rev-vdW-DF2 gives the band of the O-H stretch of OH bonded to Si (3 modes per cell) at the reacting site before the step O-H* + HfCl4 → O-HfCl3* + HCl on Si(100)-(2×1), with one OH and one H on each dimer, and every OH on the same side of the row (1.2 nm² cell) (remark: not checked against measurements) an infrared intensity (per cell, field normal to the surface) of 50 km/mol.